Computed values

We ran HSEsol on the (1 1 0) surface plane of TiTa₂NbC₄ in No. 99 (8.8 Å thick) (remark: doubtful) and found that its work function is 3.6 eV.
We ran PBEsol on the (0 0 1) surface plane of Ti₈AlSb₂ in No. 12 (12.7 Å thick) and found that its work function is 3.8 eV.
When the (110) surface of ScHfZn2 in P4/mmm (6.9 Å film) is calculated with r²SCAN+SOC, the work function is 4.0 eV.
When the (1 1 0) surface plane of BaYIn₂ in No. 123 (8.3 Å thick) is calculated with r2SCAN, the work function is 3.1 eV.
We ran HSE06 on the (100) surface of Ba2Sr4Bi3O2 in I4/mmm (7.6 Å film) and found that its work function is 3.0 eV.
When the (10-10) surface plane of Mo₂Zn in No. 164 (19.1 Å thick) is calculated with r²SCAN+D3(BJ), the work function is 3.9 eV.
We ran r2SCAN on the (1 1 0) surface plane of MgZrPd₂ in No. 123 (4.5 Å thick) and found that its work function is 3.7 eV.
We ran r2SCAN on the (11-20) surface plane of Co₂MoSi₃ in No. 160 (3.8 Å thick) and found that its work function is 4.7 eV.